The initial uptake of triisobutylaluminium with no inhibitor on bare Cu(111) versus methylated amorphous SiO2 (SiOCH model) with 2.8 Si-CH3 per nm² and 1.4 OH per nm² (10 Pa precursor partial pressure) was studied in transition-state theory on rev-vdW-DF2//r2SCAN+rVV10 (no better than guessing on published processes) (remark: this method missed its lab check on sticking probabilities; first steps on ideal surfaces, not a film's selectivity; one patch of a glass that a learned potential made; the slab may have a lower form; this approach missed its lab check on selectivity; uptake on Cu(111) may be too high), where its log10 of the uptake rate on Cu(111) over that on SiOCH (150 °C) equals 0.0 and its log10 of the uptake rate on Cu(111) over that on SiOCH (250 °C) equals -0.5.